wurtzite BP (P6₃mc), at 8 GPa; WC; electron effective mass m*: 0.33 m0; vs experiment: BP (zincblende, F-43m) at ambient pressure: electron mass 0.67 m_e (300 K)
tetragonal HfNbC₂ (P4/mmm); PET-OMAD-S (machine-learned potential); shear sound speed (polycrystalline): 3.884 km s⁻¹; ΘD (elastic): 567.0 K